{"formula": "clean (110) facet of Ta", "case": "tricarbonyl(trimethylenemethane)ruthenium adsorbed, 1.23 nm² periodic slab, gas held at 10 Pa", "xc": "transition-state theory on optB88-vdW//r²SCAN+rVV10", "remark": "not checked against measurements; the adsorbed molecule has a nearly broken bond", "base-10 logarithm of the equilibrium fractional coverage of the intact adsorbate at 250 °C, without reactions": 0.0}
{"formula": "amorphous TiO₂ with 4.1 OH/nm²", "case": "bis(acetylacetonato)dicarbonylruthenium adsorbed, 1.46 nm² periodic slab, gas held at 10 Pa", "xc": "transition-state theory on ωB97M-V//r²SCAN+rVV10", "remark": "not checked against measurements; a lower, reacted state exists; one patch of a glass that a learned potential made", "base-10 logarithm of the equilibrium fractional coverage of the intact adsorbate at 250 °C, without reactions": -3.6}
{"formula": "surface-methylated a-SiO₂ mimicking SiOCH (per nm²: 2.8 Si-CH₃, 1.4 OH) with O-WCl₄* grafted by reaction of WCl₅ at O-H* (byproduct HCl)", "case": "reaction WCl4* + H2 → WHCl3* + HCl, simulation cell cross-section 1.45 nm²", "xc": "r²SCAN+rVV10", "remark": "one patch of a glass that a learned potential made; the reference surface relaxed to a lower form; the slab may have a lower form", "Bader partial charge on the reacting W atom in the transition-state structure [e]": 2.33, "Bader partial charge on the reacting Cl atom in the transition-state structure [e]": -0.42}
{"formula": "bare amorphous Al2O3", "case": "bis(ethylcyclopentadienyl)ruthenium adsorbed on a full inhibitor layer of aniline (bound by aniline → C6H6N* + H*; 2.7 per nm²), less one molecule per cell,, 1.11 nm² cell", "xc": "r²SCAN+rVV10", "remark": "crowded by its periodic images; one patch of a glass that a learned potential made", "shortest distance from the molecule's H to the surface's Al [Å]": 2.73, "Ru height of the precursor above the pristine layer's top heavy atom [Å]": -1.2, "adsorbate net charge from Bader analysis [e]": -0.03}
{"formula": "clean (110) facet of W", "case": "reaction Hf(NEtMe)4 → Hf(NEtMe)3* + NEtMe* (Hf(NEtMe)4 = tetrakis(ethylmethylamido)hafnium) at a full inhibitor layer of butanethiol (bound by BuSH → C4H9S* + ½ H2; 6.1 per nm²), 1.48 nm² periodic slab, gas held at 10 Pa", "xc": "transition-state theory on rev-vdW-DF2//r²SCAN+rVV10", "remark": "not checked against measurements; a surface atom is drawn up, over an unknown barrier; from a constrained structure, not a true saddle; the final products' energy is unknown; with estimated vibrations", "log10 of the net turnover frequency in s⁻¹ at 150 °C, neglecting competing reactions": -127.6, "log10 of the net turnover frequency in s⁻¹ at 250 °C, neglecting competing reactions": -104.5, "log10 of the net turnover frequency in s⁻¹ at 350 °C, neglecting competing reactions": -88.9}
{"formula": "H/Ge(100)-(2×1) at one H per dimer atom", "case": "reaction B2H6 → B2H5* + H* (with further changes of bonds), 1.28 nm² periodic slab, gas held at 10 Pa", "xc": "transition-state theory on optB88-vdW//r²SCAN+rVV10", "remark": "r2SCAN+rVV10 missed its lab check on sticking probabilities; a lower path may exist; other bonds change too; the product can fall back, so it assumes a further step that takes 1 s; with estimated vibrations", "log10 of the net turnover frequency in s⁻¹ at 150 °C, neglecting competing reactions": -27.9, "log10 of the net turnover frequency in s⁻¹ at 250 °C, neglecting competing reactions": -24.5, "log10 of the net turnover frequency in s⁻¹ at 350 °C, neglecting competing reactions": -22.5, "log10 of the net turnover frequency in s⁻¹ at 450 °C, neglecting competing reactions": -21.0}
{"formula": "H/Si(100)-(2×1) at one H per dimer atom", "case": "tetraisopropoxohafnium adsorbed, 2.36 nm² periodic slab, gas held at 10 Pa", "xc": "transition-state theory on HSE06-D3(BJ)//r²SCAN+rVV10", "remark": "not checked against measurements", "base-10 logarithm of the equilibrium fractional coverage of the intact adsorbate at 250 °C, without reactions": -7.2}
{"formula": "bare Cu(100)", "case": "reaction [C4H9S]* + MoCl5 → Cl* + [C4H9S]MoCl4 at a full inhibitor layer of butanethiol (bound by BuSH → C4H9S* + ½ H2; 5.9 per nm²), less one molecule per cell,, 1.01 nm² cell", "xc": "r²SCAN+rVV10", "remark": "the reference layer relaxed to a lower form", "Bader partial charge on the reacting Cu atom in the transition-state structure [e]": 0.17, "Bader partial charge on the reacting S atom in the transition-state structure [e]": -0.48, "Bader partial charge on the reacting Mo atom in the transition-state structure [e]": 1.62, "Bader partial charge on the reacting Cl atom in the transition-state structure [e]": -0.60}
{"formula": "amorphous MoO3 with 4.1 OH per nm² (a model of molybdenum's native oxide)", "case": "reaction MoCl5 → MoCl4* + Cl* at a full inhibitor layer of (dimethylamino)trimethylsilane (bound by SiMe3(NMe2) + H* → SiC3H9* + C2H7N; 2.7 per nm²), less one molecule per cell,, 1.46 nm² cell", "xc": "optB88-vdW//r²SCAN+rVV10", "remark": "not checked against measurements; a surface atom is drawn up, over an unknown barrier; one patch of a glass that a learned potential made", "reaction energy to the adsorbed products, relative to the separated reactants [eV]": -1.00}
{"formula": "model Ru native oxide: disordered RuO₂ overlayer on Ru(0001), 3.8 OH per nm²", "case": "reaction HfCpCl3 → Hf(C5H5)Cl2* + Cl* (HfCpCl3 = trichloro(cyclopentadienyl)hafnium), 1.57 nm² periodic slab, gas held at 10 Pa", "xc": "transition-state theory on r²SCAN+rVV10", "remark": "this method missed its lab check on sticking probabilities; a structure isn't fully relaxed; an unconfirmed saddle; includes a change of the surface's moments; one patch of a glass that a learned potential made; with estimated vibrations", "log10 of the attempt frequency for reaction from the adsorbed state in s⁻¹ at 250 °C": 13.4, "log10[k(250 °C)/s⁻¹] for the adsorbed precursor state reacting": 8.9}
{"formula": "clean (111) facet of Ir", "case": "reaction MoF6 → MoF5* + F*, simulation cell cross-section 1.02 nm²", "xc": "RPBE//r²SCAN+rVV10", "remark": "r2SCAN+rVV10 missed its lab check on barriers; a higher saddle may lie on the way; the saddle may be that of another motion", "transition-state energy referenced to the reactants at infinite separation [eV]": 1.29}
{"formula": "amorphous WO3 with 4.1 OH per nm² (a model of tungsten's native oxide)", "case": "reaction O-H* + Ru(PhEt)(Et-chd) → O-Ru(PhEt)(Et-chd·H)* (Ru(PhEt)(Et-chd) = (1-ethyl-1,4-cyclohexadiene)(ethylbenzene)ruthenium), 1.46 nm² cell, gas at 10 Pa", "xc": "transition-state theory on rev-vdW-DF2//r²SCAN+rVV10", "remark": "this method missed its lab check on sticking probabilities; a higher saddle may lie on the way; a lower path may exist; an electron probably moves on adsorption; an upper limit; crowded by its periodic images; one patch of a glass that a learned potential made; the adsorbed molecule is an ion; the product can fall back, so it assumes a further step that takes 1 s; with estimated vibrations", "log10 of the net turnover frequency in s⁻¹ at 150 °C, neglecting competing reactions": -5.6, "log10 of the net turnover frequency in s⁻¹ at 250 °C, neglecting competing reactions": -4.9, "log10 of the net turnover frequency in s⁻¹ at 350 °C, neglecting competing reactions": -4.6, "log10 of the net turnover frequency in s⁻¹ at 450 °C, neglecting competing reactions": -5.6}